First-principles data

trigonal Li2IrAgH6 (space group P-3m1, No. 164) by r2SCAN meta-GGA => electron density of states mass 1.1 m_e, effective density of conduction states at 300 K 2.9e+19 per cm³, distance to the next conduction band 2.09 eV, hole mass 0.95 m_e, hole density of states mass 1.6 m_e, effective density of valence states at 300 K 4.9e+19 per cm³
triclinic C14H12O5 (space group P-1, No. 2) by r2SCAN+rVV10 => shear modulus 6.9 GPa, Young's modulus 17.6 GPa, Poisson ratio 0.27, density 1.54 g/cm³, hydrostatic bulk modulus 12.0 GPa, universal anisotropy index 3.9
orthorhombic SrPb3S4 (space group Cmmm, No. 65) by r2SCAN+rVV10 => energy above hull 10 meV/atom, cohesive energy 4.07 eV/atom, density 6.55 g/cm³, formation energy with spin-orbit coupling -1.028 eV/atom
tetragonal KSn2Br5 (space group I4/mcm, No. 140) by r2SCAN+rVV10 => gap slope with pressure -84.0 meV/GPa, calculated gap slope with log volume 1.38 eV, calculated least direct gap slope with log volume 2.75 eV, hydrostatic bulk modulus 16.4 GPa